{"formula": "isolated Cu adatom on Ir(111) covered with 0.25 ML of C", "xc": "r²SCAN+rVV10", "remark": "this method missed its lab check on metal adatoms; the added element's arrangement is assumed", "ΔE_ads from the free atom (negative = exothermic) [eV]": -4.219}
{"formula": "loss of F⁻ from PHF₂ on gas-phase electron attachment to leave neutral PHF", "xc": "r²SCAN-D4//ωB97X-D3(BJ)", "remark": "not checked against measurements", "thermochemical onset at 0 K [eV]": 1.80}
{"formula": "gas-phase dissociation n-C4F9⁺ → n-C3F7⁺ + CF2", "case": "parent molecule: nonafluorobutyl radical", "xc": "ωB97M-V//ωB97X-D3(BJ)", "remark": "not checked against measurements", "dissociation energy D_0 [eV]": 2.34}
{"formula": "bare W(110)", "case": "MoCl5 adsorbed on a full inhibitor layer of pyridine (bound by pyridine → C5H4N* + ½ H2; 4.7 per nm²), less one molecule per cell,, 1.48 nm² cell", "xc": "optB88-vdW//r²SCAN+rVV10", "remark": "not checked against measurements; the inhibitors move aside, over an unknown barrier", "adsorption energy of the intact molecule, negative when bound [eV]": -4.13}